Simulation summary

According to r²SCAN+rVV10//rev-vdW-DF2, the reaction MoO(PhEt)* → MoO* + PhEt* on Mo(111) (PhEt: ethylbenzene) (remark: the same calculation in rev-vdW-DF2 missed its lab check) has an intrinsic activation energy of the surface step, from the adsorbed reactant of 0.77 eV.
At the r²SCAN+rVV10//rev-vdW-DF2 level, Ru(101̄1): RuO(acac)* -> RuO* + acac* (acac: acetylacetonate) (remark: the same calculation in rev-vdW-DF2 missed its lab check; DFT didn't follow the whole path) shows an intrinsic activation energy of the surface step, from the adsorbed reactant of 1.17 eV.
According to RPBE//rev-vdW-DF2, the reaction (Cp)* → CHCHCHCHCH* on Rh(111) precovered with 3.0 I per nm² (1.01 nm² cell) has an intrinsic activation energy of the surface step, from the adsorbed reactant of 1.38 eV, a reverse activation barrier from the adsorbed product of 0.73 eV and a transition-state destabilisation relative to the clean surface, both energies referenced to the gas (positive = less stable) of 0.42 eV.